{"formula": "SnAuYS3", "sg": "#63", "xc": "r²SCAN shifted to the HSE06 gap", "refractive index for 589 nm light polarised parallel to the a-axis": 3.79, "n (E ∥ b, λ = 589 nm)": 4.25, "refractive index along the c axis at 589 nm": 3.74}
{"formula": "Ca3C3Se", "sg": "#156", "xc": "r²SCAN shifted to the HSE06 gap", "refractive index at 589 nm (E ⊥ c)": 2.35, "refractive index along the c axis at 589 nm": 3.20}
{"formula": "SrMnSe2O8", "sg": "#148", "xc": "r²SCAN+U shifted to the HSE06 gap", "refractive index at 589 nm (E ⊥ c)": 1.83, "refractive index along the c axis at 589 nm": 1.79}
{"formula": "IrBi2Se4Cl", "sg": "#12", "xc": "r²SCAN+rVV10 shifted to the HSE06 gap", "refractive index (589 nm, 43° from c)": 3.98, "principal refractive index at 589 nm (18° from a)": 4.34, "n (E ∥ b, λ = 589 nm)": 5.20}
{"formula": "CuSnP2O8", "sg": "#11", "xc": "r²SCAN shifted to the HSE06 gap", "principal refractive index at 589 nm (26° from a)": 1.66, "refractive index at 589 nm in a direction 24° from the b axis": 1.72, "refractive index (589 nm, 37° from c)": 1.73}
{"formula": "C12H18Br2", "sg": "#14", "xc": "r²SCAN+rVV10 shifted to the HSE06 gap", "n (E ∥ b, λ = 589 nm)": 1.67, "principal refractive index at 589 nm (16° from a)": 1.68, "refractive index (589 nm, 40° from c)": 1.80}
{"formula": "BeCN2", "sg": "#119", "xc": "r²SCAN shifted to the HSE06 gap", "refractive index at 589 nm (E ⊥ c)": 1.64, "refractive index along the c axis at 589 nm": 2.47}
{"formula": "Cd4AsTe2I", "sg": "#121", "xc": "r²SCAN+rVV10 shifted to the HSE06 gap", "refractive index at 589 nm (E ⊥ c)": 2.95, "refractive index along the c axis at 589 nm": 3.00}
{"formula": "PaPdLiS3", "sg": "#63", "xc": "r²SCAN+rVV10 shifted to the HSE06 gap", "refractive index for 589 nm light polarised parallel to the a-axis": 4.49, "n (E ∥ b, λ = 589 nm)": 3.17, "refractive index along the c axis at 589 nm": 4.34}
{"formula": "Ti2Pb2BaO7", "sg": "#155", "xc": "r²SCAN shifted to the HSE06 gap + SOC", "refractive index at 589 nm (E ⊥ c)": 2.09, "refractive index along the c axis at 589 nm": 1.96}
{"formula": "Tl2MgSe2O6", "sg": "#166", "xc": "r²SCAN shifted to the HSE06 gap", "refractive index at 589 nm (E ⊥ c)": 2.18, "refractive index along the c axis at 589 nm": 2.12}
{"formula": "HfTl2I5Br", "sg": "#107", "xc": "r²SCAN+rVV10 shifted to the HSE06 gap", "refractive index at 589 nm (E ⊥ c)": 2.46, "refractive index along the c axis at 589 nm": 2.45}